| Compound | Symmetry | System | Theory | Remark | Result |
|---|---|---|---|---|---|
| interstitial H in non-crystalline InGaZnO4 | - | charge -1, with H bonded to Zn at 1.66 Å, Zn at 1.69 Å, and 2.62 Å from the nearest O | DFT-r2SCAN | a learned potential made the glass; this method's wavenumbers just missed their lab check | highest-frequency H vibrational mode (harmonic) 1611 1/cm; Bader charge of H -0.44 e |
| the gas-phase reaction AlCl3(NMe3) → AlCl3 + NMe3 | - | - | a collision-limit estimate on ωB97M-V//PBE0-D3(BJ) | not checked against measurements | maximum possible log10 k∞ at 200 °C, k∞ in s⁻¹ -1.4; maximum possible log10 k∞ at 300 °C, k∞ in s⁻¹ 2.1; maximum possible log10 k∞ at 400 °C, k∞ in s⁻¹ 4.6 |
| O segregated interstitially to the Σ9 (114)[1-10] STGB in bcc Mo | - | one O atom per 0.21 nm² of boundary, pulled along its normal at 0 K with the lateral lattice held, 36-site bicrystal 4.5 Å across at its narrowest with boundaries 14 Å apart | RPBE | not checked against measurements; a rearranged structure's, as its atoms slid first; usually a few % past an instability | highest normal stress reached in ideal tensile deformation 19.9 GPa |
| gaseous SbBr3 | - | name: antimony tribromide | ωB97M-V//ωB97X-D3(BJ) | - | energy change on structural relaxation of the cation after vertical ionization -0.29 eV; energy of the relaxed anion relative to the anion at the neutral geometry -1.52 eV |
| the reaction RuCp2* + O* → Ru(Cp)* + cyclo[CH(O)CHCHCHCH]* on Ru(10-15) | - | - | rev-vdW-DF2 | this method puts whole depositions too far uphill | Δ_rE for separately adsorbed species -0.33 eV |
| polar Pca2₁ phase of Hf0.5Zr0.5O2 with 3.12 cat.% Sc and 3.12 cat.% Ta | - | stress-free, one quasi-random Hf15Zr15ScTaO64 cell | DFT-HSE06 | not checked against measurements | a lattice parameter 5.252 Å; b lattice parameter 5.039 Å; c-axis lattice parameter 5.067 Å |
| amorphous HfO2 with 6.7 OH per nm² | - | N atom (bonded to 2 C and Si) of intact adsorbed SiH3(NiPr2), coverage 0.84 per nm² | r2SCAN ΔSCF on r2SCAN+rVV10 geometries | its lab check passed, but had no case like this; one small patch, and a learned potential made the glass | N 1s BE (vs. E_vac of the adsorbate-free surface, one-point calibration to experiment) 402.97 eV |
| isolated neutral Ar–V atom pair | - | lowest electronic state found, positive if the V end is positive | scalar-relativistic r2SCAN | - | dipole moment μ at an interatomic distance of 1.1 Å 0.54 D; dipole moment μ at an interatomic distance of 1.2 Å 0.84 D; dipole moment μ at an interatomic distance of 1.3 Å 0.69 D; dipole moment μ at an interatomic distance of 1.4 Å 0.34 D; dipole moment μ at an interatomic distance of 1.5 Å -0.08 D; dipole moment μ at an interatomic distance of 1.6 Å -0.51 D |
| polar orthorhombic (Pca21) Hf0.5Zr0.5O2 with Al on 6.25% of the cation sites and compensating vacancies on 1.56% of the O sites | - | (111) film at +2% biaxial strain, one quasi-random Hf15Zr15Al2O63 cell, uniform polarization reversal with oxygen crossing the cation planes, through Pbcm | r2SCAN+rVV10 | not checked against measurements | energy barrier for polarization reversal 159.3 meV per formula unit; end-point energy difference of the switching path (final minus initial) at fixed dopant arrangement 13.9 meV per formula unit; switched charge density along c divided by two (P_s) 80.1 μC/cm2; out-of-plane spontaneous polarization 45.6 μC/cm2 |
| trimethylsilyl-passivated SiO2 (101) surface (α-cristobalite model) with 2.4 ≡Si-O-SiMe3 and 2.4 OH per nm² | - | etch step (*O)Si(CH3)3 + HCl(g) + H2O(g) → (*O)SiCl(CH3)2 + CH4(g) + H2O(g) (HCl replacing CH3, with H2O as the proton's relay), 1.63 nm² cell | rev-vdW-DF2//r2SCAN+rVV10 | not checked against measurements | joint adsorption energy of both molecules prior to reaction, with negative values for bound states -1.22 eV; ΔE (separated reactants → separated products) -1.21 eV; ΔE from separated reactants to adsorbed products, prior to desorption -1.67 eV; desorption energy of the two gaseous products together 0.46 eV |
| rutile (titanium dioxide) | - | pair made of an Al dopant on a Ti site and an O-site vacancy (AlTi–VO), charge +2, spin 1/2, about C1 symmetry, nucleus: Ti with 6 O at 1.87 to 2.18 Å, 2.18 Å from the atom with the most spin | PBEsol on HSE06 geometries | - | ⁴⁷Ti Fermi contact term a_iso 1.97 MHz; anisotropic HFCC b(⁴⁷Ti) in A∥ = A_iso + 2b -0.14 MHz; nuclear quadrupole coupling constant C_Q of ⁴⁷Ti -18.8 MHz; Voronoi atomic spin population ρ -0.018 electrons |
| wurtzite AlN | P63mc | As on N's site, charge +1, 1 unpaired electron, no free-carrier scattering, averaged over directions | PBEsol (partly with r2SCAN force constants) + T-matrix and Boltzmann transport | the same calculation in r2SCAN missed its lab check on dopants that give free carriers; the defect's scattering is probably a little low; leaves out scattering by the defect's spin or reorientation; rough, as it's largely extrapolated to long waves; from a small supercell, whose images affect the defect strongly; sensitive to a small gap between the defect's levels | lattice thermal conductivity at 300 K for a defect concentration of 1 × 10²¹ cm⁻³ 23.5 W/m-K |
| gaseous OsOCl3⁻ | - | singlet, anion of: trichlorooxoosmium | r2SCAN-D4//ωB97X-D3(BJ) | - | ΔE(singlet → triplet) excluding zero-point energy 0.10 eV |
| initially unpassivated aluminum (100) surface with hydrogen adsorbed to an areal density of 6.3 atoms/nm² | - | 1.27 nm² cell | r2SCAN+rVV10 | - | mean Bader charge of added H bonded to 2 Al -0.85 e; d_H-Al (avg.), added H bound to 2 Al 1.743 Å |
| BN* dissociation to B* + N* over the Si-terminated C54-TiSi2(111) slab | - | - | r2SCAN+rVV10//rev-vdW-DF2 | not checked against measurements; the surface itself rearranges | Δ_rE for separately adsorbed species -0.11 eV |
| H2S on Si(100)-(2×1) where every dimer carries one OH on one atom and one H on the other, the OH always on the same side of the row | - | coverage 0.85 per nm², intact | ωB97M-V//r2SCAN+rVV10 | not checked against measurements | E_ad (negative values indicate attraction to the surface) -0.37 eV |
| Bi2Te3-type indium(III) telluride | R-3m, #166 | r2SCAN structure | HSE06 + Boltzmann transport with a constant relaxation time | the same calculation in r2SCAN missed its lab check on Hall coefficients for a constant mean free path; without dispersion, so weakly bound layers or chains may lie too far apart; so anisotropic that a polycrystal's value can lie far from the mean | ordinary Hall coefficient R_0 at 295 K in a weak field parallel to a (negative for electron-like carriers) -79.8 ×10⁻¹⁰ m³/C; low-field ordinary Hall coefficient R_H at 295 K for B ∥ c -91.7 ×10⁻¹⁰ m³/C; direction-averaged initial slope dρ_H/dB of the ordinary Hall resistivity at 295 K (negative if electron-like) -83.8 ×10⁻¹⁰ m³/C |
| In-Ga-Zn oxide (amorphous, 10:1:1 metal atomic ratio) | - | In atom (neighbours O at 2.01, 2.10, 2.11 and 2.20 Å; H at 1.99 Å; nearest metal In at 3.06 Å; 1.99 Å from the defect) at an O vacancy holding two H (charge +2; as one H on metal and a hydroxyl; the missing O was bonded to 4 In; nearest metals In at 2.1 Å, In at 2.2 Å, In at 2.3 Å, In at 2.3 Å and In at 3.4 Å) | r2SCAN ΔSCF | not checked against measurements; a learned potential made the glass; without the cell's charged background, about 0.2 eV higher per unit of positive charge | In 3d chemical shift in binding energy, referenced to the average of all In sites in the defect-free film 0.25 eV |
| Zr-substituted Pca2₁ HfO2, 75% of cation sites | - | stress-free, one quasi-random Zr24Hf8O64 cell, uniform polarization reversal with the polar and spacer layers swapping roles | r2SCAN+rVV10 | - | average relative displacement of anions and cations on polarization reversal 0.575 Å; effective anion charge averaged over the switching path -1.96 e |
| Hf monomer on Cu(100) | - | - | transition-state theory on PBEsol with r2SCAN+rVV10's prefactor | the same calculation in r2SCAN+rVV10 missed its lab check on barriers | rate constant k_hop(25 °C) per path, easiest direction 180 s⁻¹; rate constant k_hop(100 °C) per path, easiest direction 19000 s⁻¹; rate constant k_hop(250 °C) per path, easiest direction 3.7e+06 s⁻¹; rate constant k_hop(400 °C) per path, easiest direction 6.8e+07 s⁻¹ |
| isolated Ta atom on suspended single-layer h-BN with a V_B defect whose 3 nearest-neighbour atoms are replaced by O | - | at the transition state for passing through | r2SCAN+rVV10 | - | distance from the sheet's mid-plane 1.18 Å; Bader charge of Ta 1.17 e; Hirshfeld spin moment of Ta 0.84 μB; total spin magnetic moment 1 μB; minimum Ta–O distance 2.04 Å; minimum Ta–B distance 2.20 Å |
| alpha-germanium | - | Y on a lattice site (YGe), charge +1, Y relaxed off the site, no free-carrier scattering, 1e20 defects/cm³, 300 K, relaxation-time approximation | r2SCAN + T-matrix and Boltzmann transport | this method missed its lab check on dopants that give free carriers; rough, as an atom is too loosely held to be harmonic; sensitive to a small gap between the defect's levels | ν at 50% cumulative κ_L 1.3 THz; phonon MFP Λ at κ_cum/κ_L = 50% 120 nm |
| β-Si3N4 | P63/m | P on Si's site next to interstitial O, charge 0, spin 1/2, about Cs symmetry, nucleus: P with 1 O at 1.49 Å and 3 N at 1.66 to 1.69 Å, part of the defect, 3.0 Å from the atom with the most spin | DFT-HSE06 | the isotropic part lacks core polarization | smallest-magnitude principal value of the ³¹P hyperfine tensor 0.81 MHz; intermediate-magnitude principal value of the ³¹P hyperfine tensor -1.60 MHz; largest-magnitude eigenvalue of A(³¹P) -1.98 MHz |
| Rh2P | Fm-3m | - | DFT-HSE06 | not checked against measurements | ballistic conductance per unit area across the (001) plane 0.792 ×10¹⁵ S/m²; ballistic conductance per unit area across the (110) plane 0.764 ×10¹⁵ S/m²; ballistic conductance per unit area across the (111) plane 0.776 ×10¹⁵ S/m²; ballistic conductance per area, mean over all planes 0.775 ×10¹⁵ S/m² |
| first intermediate in the aqueous cleavage of the Si-O bond of Si(OH)3-OGe(OH)3 (a cluster model of SiGe's oxide) by acid hydrolysis with H3O⁺ | - | 3 further explicit waters, etchant at 1 mol/L, associative path; at this point: adduct | B3LYP-D4/C-PCM | - | Si–O_LG distance (LG: leaving group) 1.782 Å |
| substitutional C at the O site in orthorhombic Hf0.5Zr0.5O2 between TiN(111) electrodes with an excess of 5.6 O per nm² | - | 6.7 Å from the electrode's outer plane at interface 1, in the orthorhombic Hf0.5Zr0.5O2, at a site bonded to 2 Hf + 1 Zr, 6.3×10¹³ per cm² | LAK | one site in one model; includes a wider rearrangement of the stack; not checked against measurements | formation energy at the electrode Fermi level, referenced to graphite and molecular O2 6.00 eV |